DFT results

With r²SCAN+rVV10, we obtain for a freestanding (011)-oriented monoclinic HfO2 (P21/c) thin film with a thickness of 8 cation layers (without adsorbed species) (remark: not checked against measurements) a surface excess stress parallel to the cell edge of length 5.09 Å (positive values indicate tension) of -1.69 N/m, a surface stress perpendicular to the 5.09 Å cell edge (tensile positive) of 2.08 N/m and a magnitude of the surface shear stress along the 5.09 Å cell edge of 0.31 N/m.